formula; space group; system; method; remark; result
Y3CoTe; P21/m; -; MACE-MPA-0 (machine-learned potential); -; wavenumber of the lowest-lying optical phonon at the Brillouin zone centre (negative if imaginary) 57.07 cm⁻¹
monoclinic C₂H₄O₂SSe; Pc, no. 7; at 6 GPa; r²SCAN+D3(BJ); -; wavenumber of the lowest-lying optical phonon at the Brillouin zone centre (negative if imaginary) 45.56 cm⁻¹
Ru3PtNiAl5; P4mm; -; PBEsol; -; wavenumber of the lowest-lying optical phonon at the Brillouin zone centre (negative if imaginary) 70.01 cm⁻¹
monoclinic HfTaCr₂C₄; P2/m, no. 10; -; PBEsol; not the ground state; wavenumber of the lowest-lying optical phonon at the Brillouin zone centre (negative if imaginary) -38.65 cm⁻¹
hexagonal SnCuSr; P6₃/mmc, no. 194; -; PBEsol; -; wavenumber of the lowest-lying optical phonon at the Brillouin zone centre (negative if imaginary) 57.36 cm⁻¹
monoclinic C₁₄H₂₀CuF₁₂N₂O₂; P2/c, no. 13; -; r²SCAN+D3(BJ); -; wavenumber of the lowest-lying optical phonon at the Brillouin zone centre (negative if imaginary) 17.29 cm⁻¹
hexagonal Hg₅Pt; P-62m, no. 189; -; MACE-MPA-0 (machine-learned potential); doubtful: it relaxed to a cell whose proportions differ from the given one's by over 8%; wavenumber of the lowest-lying optical phonon at the Brillouin zone centre (negative if imaginary) -29.97 cm⁻¹
FrCu3S2; P-3m1; -; PET-MAD-S 1.6+D3(BJ) (machine-learned potential); doubtful: it relaxed to a cell whose proportions differ from the given one's by over 8%; wavenumber of the lowest-lying optical phonon at the Brillouin zone centre (negative if imaginary) 53.67 cm⁻¹
tetragonal Ga₂Pd₄CdMg; P4/mmm, no. 123; -; vdW-DF2; -; wavenumber of the lowest-lying optical phonon at the Brillouin zone centre (negative if imaginary) 60.63 cm⁻¹
tetragonal MoTi₂Cd; P4/mmm, no. 123; -; PBEsol; -; wavenumber of the lowest-lying optical phonon at the Brillouin zone centre (negative if imaginary) 127.7 cm⁻¹
monoclinic C₁₃H₁₁Br₂N₂Sb; Cm, no. 8; at 2 GPa; r2SCAN; -; "wavenumber of the lowest-lying optical phonon at the Brillouin zone centre (negative if imaginary) 57.35 cm⁻¹; average ε_∞ 3.796; mean long-wavelength refractive index 1.948"
tetragonal TiCs₂ClBr₅; I4mm, no. 107; -; PET-MAD-S 1.6 (machine-learned potential); -; wavenumber of the lowest-lying optical phonon at the Brillouin zone centre (negative if imaginary) 33.08 cm⁻¹
hexagonal SrBaO₂; P-6m2, no. 187; +2% uniaxial strain along [11-20], other dimensions held; PBEsol; -; "wavenumber of the lowest-lying optical phonon at the Brillouin zone centre (negative if imaginary) 93.87 cm⁻¹; average ε_∞ 4.349; mean long-wavelength refractive index 2.086"
tetragonal AuPdTa₆; P4/mmm, no. 123; -; EAM (force field); -; wavenumber of the lowest-lying optical phonon at the Brillouin zone centre (negative if imaginary) 27.23 cm⁻¹
orthorhombic SnCsI₂Br; Pmmm, no. 47; -; PET-MAD-S 1.6 (machine-learned potential); -; wavenumber of the lowest-lying optical phonon at the Brillouin zone centre (negative if imaginary) 20.38 cm⁻¹
orthorhombic CdZn₂Te₃; Cmc2₁, no. 36; -; Stillinger-Weber (force field); -; wavenumber of the lowest-lying optical phonon at the Brillouin zone centre (negative if imaginary) 57.09 cm⁻¹
tetragonal In₇NP₆; I-4m2, no. 119; -; PET-MAD-S 1.6+D3(BJ) (machine-learned potential); -; wavenumber of the lowest-lying optical phonon at the Brillouin zone centre (negative if imaginary) 42.90 cm⁻¹
cubic ZnV₃; Pm-3m, no. 221; -; PET-OMat-S (machine-learned potential); -; wavenumber of the lowest-lying optical phonon at the Brillouin zone centre (negative if imaginary) 180.5 cm⁻¹
SrCrFeP2; I-4m2; -; PBEsol; -; wavenumber of the lowest-lying optical phonon at the Brillouin zone centre (negative if imaginary) 124.7 cm⁻¹
monoclinic C₄H₇I₂NS₂; Cc, no. 9; +0.8% uniaxial strain along [010]; r2SCAN; -; "wavenumber of the lowest-lying optical phonon at the Brillouin zone centre (negative if imaginary) 24.18 cm⁻¹; average ε_∞ 3.579; mean long-wavelength refractive index 1.892"
LaGaSbBi; C2221; -; PET-MAD-S 1.6 (machine-learned potential); -; wavenumber of the lowest-lying optical phonon at the Brillouin zone centre (negative if imaginary) 29.14 cm⁻¹
Li3GaN2; Ia-3; -2% biaxial strain in the (110) plane; r2SCAN; -; "wavenumber of the lowest-lying optical phonon at the Brillouin zone centre (negative if imaginary) 156.7 cm⁻¹; average ε_∞ 4.686; mean long-wavelength refractive index 2.165"
Cu5Zn2Al; I4/mmm; -; MACE-MPA-0 (machine-learned potential); -; wavenumber of the lowest-lying optical phonon at the Brillouin zone centre (negative if imaginary) 116.2 cm⁻¹
rhombohedral Al₂MgGeO₆; R-3, no. 148; -; PBEsol; -; "wavenumber of the lowest-lying optical phonon at the Brillouin zone centre (negative if imaginary) 203.8 cm⁻¹; average ε_∞ 3.180; energy at which optical absorption first reaches 10 per micrometre 5.349 eV; optical reflectivity at a wavelength of 589 nm 8.819 %; optical constant n at 589 nm 1.845; extinction coefficient at 589 nm 0.000"